compound	system	method	remark	result
InGaZnO4 with an amorphous structure	Ga atom (bonded to 6 O; 3.91 Å from the defect) at an O vacancy holding one H (charge +1; as H on metal; the missing O was bonded to 3 In and 1 Ga; nearest metals In at 1.9 Å, In at 2.1 Å, Ga at 2.4 Å, In at 2.4 Å and Ga at 3.3 Å)	r2SCAN	not checked against measurements; a learned potential made the glass; includes a lasting rearrangement of the glass; without the cell's charged background, about 0.2 eV higher per unit of positive charge; with the core hole its sign may differ	initial-state Ga 1s binding energy relative to the average for gallium in the defect-free film -0.05 eV; initial-state ΔBE(Ga 1s) vs. the same atom without the defect 0.40 eV
interstitial O in amorphous In-Ga-Zn-O with an In:Ga:Zn atomic ratio of 5:1:6	at a site where it rests at charge 0 as a peroxide ion, with O bonded to Zn at 2.05 Å, Zn at 2.16 Å, In at 2.22 Å, and O bonded to Zn at 1.94 Å, Zn at 2.24 Å, In at 2.32 Å, Zn at 2.46 Å	HSE06	a learned potential made the glass; not checked against measurements, and a related check on crystals missed; one site in one model	(0/2-) level relative to the valence band maximum 1.42 eV
the gas-phase silylation SiCl(CH3)3 + SiH4 → CH3SiCl(CH3)SiH3 + CH4	-	PBE0-D3(BJ)//ωB97X-D3(BJ)	not checked against measurements	ΔH‡(298 K) relative to separated reactants on the singlet surface 284.6 kJ mol⁻¹
gas-phase reaction Pd(dmp)2 → Pd(dmp) + dmp	dmp: 3-dimethylaminopropyl	CCSD(T)//PBE0-D3(BJ)	not checked against measurements	BDE at 298 K 365.9 kJ mol⁻¹
Co at the Σ5 (310)[001] symmetric tilt grain boundary in fcc Cu	replacing Cu, 4.95 solute atoms per nm²	LDA	-	Co solute magnetic moment 1.50 μ_B
hydroxylated monoclinic HfO2(-111), with 2.3 terminal OH and 2.3 bridging OH per nm²	reaction O-H* + Hf(OMe)4 → O-Hf(OMe)3* + MeOH (first ligand exchange), 1.31 nm² cell	rev-vdW-DF2//r2SCAN+rVV10	r2SCAN+rVV10 missed its lab check on barriers; a higher saddle may lie on the way	activation energy from the adsorbed state 0.76 eV; TS energy vs. separated reactants -2.76 eV; barrier for the back reaction of the adsorbed products 0.21 eV; overall activation energy, largest rise from any state to a later one, with desorption included 1.42 eV
aqueous-phase oxidation of Ge(SiH3)(OH)2-SiH3 (a cluster representing SiGe) at the Ge-Si bond by the HO2⁻ ion	1 M etchant solution, multistep oxidation mechanism, no additional H₂O modeled explicitly	PBE0-D3(BJ)/SMD//B3LYP-D4	this method missed its lab check; with so few waters the separated reactants lie too high, so the etchant seems too reactive; ωB97M-V's barriers for Ge and SiGe are far above those from measured etch rates	overall free-energy barrier ΔG‡ (25 °C, largest climb from the reactants or any earlier minimum) 33.8 kJ mol⁻¹; log₁₀(k_TST/s⁻¹) per bond (25 °C, [etchant] = 1 M) 6.9
clean Mo(110) vs. amorphous HfO2 with 6.7 OH/nm²	initial uptake of MoO2Cl2 after the inhibitor (dimethylamino)trimethylsilane (100 Pa; a full layer wherever it stays), at 10 Pa precursor	transition-state theory on rev-vdW-DF2//r2SCAN+rVV10 (no better than guessing on published processes)	this method missed its lab check on sticking probabilities; first steps on ideal surfaces, not a film's selectivity; one patch of a glass that a learned potential made; this approach missed its lab check on selectivity; uptake on Mo(110) may be too high	log10[uptake rate on Mo(110) / uptake rate on HfO2] at 250 °C 5.0